DFT results

With DFT (PBEsol), we obtain for Sr₄Ni₄Sn₂Si₃Ge₃ [Cm] a volume of 20 Å3/atom.
With AM05, we obtain for Cu₃SbSe₄ [I4̄2m] a density of states within about 0.4 eV of the Fermi energy of 0.373 states/eV per atom.
Calculations on a neutral S vacancy (site 1 of 3) in CaPb4S5 [Immm] (30-atom cell, from the pure elements) with WC (remark: doubtful: it includes the strain energy of another functional's geometry) yield a defect formation enthalpy ΔH_f of 3.0 eV.
With HSE06 hybrid DFT, we obtain for a (001) slab of BaAuGa₂ [Cmcm] (3.6 Å film) a calculated band-gap energy of 0.0 eV.
Calculations on a (110) slab of Fe₂CuAl₃ [P4/mmm] (6.1 Å film) with DFT-LDA yield a net spin moment of 0.4 μB per atom.
Experimentally, MnF2 (rutile, P42/mnm) has an ordered moment of 5 μB (for Mn). Calculations on α-PbCl2-type MnF₂ with HSE06 hybrid DFT (remark: not the ground state) yield a largest local magnetic moment (spin contribution) of 4.478 μB.
Calculations on a (101) slab of NbRu₅Si₄ [P4/mmm] (8.6 Å film) with HSE06 hybrid DFT yield a calculated band-gap energy of 0.0 eV.
Calculations on a (110) slab of ScNbO₄ [C2/m] (11.1 Å film) with TASK yield an E_vac − E_CBM of 2.6 eV.
Calculations on a (311) slab of L12 NbIr₃ (7.0 Å film) with HSE06 hybrid DFT yield a density of states within about 0.2 eV of the Fermi energy of 0.645 states/eV per atom.
With WC, we obtain for the (001) surface of Sr5Ca2 [C2/c] (15.9 Å film) an electron work function of 1.1 eV.
With r2SCAN meta-GGA, we obtain for a (110) slab of Ca₂Cr₃O₈ [C2/m] (5.1 Å film) (remark: doubtful: it includes the strain energy of another functional's geometry) a γ_surf of 0.7 J m-2.
Calculations on a (110) slab of Hf₃Pd₅ [P4/mmm] (4.8 Å film) with HSE06 hybrid DFT yield a density of states within about 0.2 eV of the Fermi energy of 0.659 states/eV per atom.
With HISS, we obtain for Ga₇Te₁₀ [R32] a calculated widest band gap in the vicinity of the Fermi level of 1.860 eV and a calculated energy gap between occupied and unoccupied states of 1.860 eV.
With r2SCAN+rVV10, we obtain for a (112̄0) slab of AgCuAl₄ [P3m1] (7.1 Å film) a γ_surf of 1.3 J m-2.
With DFT (PBEsol), we obtain for a (100) slab of Lu₂Ni₂In [P4/mbm] (10.8 Å film) an electron work function of 3.3 eV.
With DFT (PBEsol), we obtain for a (010) slab of Au₄Cu₂Zn₃ [C2/m] (3.8 Å film) (remark: doubtful) a density of states within about 0.2 eV of the Fermi energy of 0.386 states/eV per atom.